DFT results

With GGA-PBE, we obtain for CoAuSb4 [P2/m, monoclinic] (remark: doubtful: it includes the strain energy of another functional's geometry) an enthalpy of formation of 0.03 eV per atom.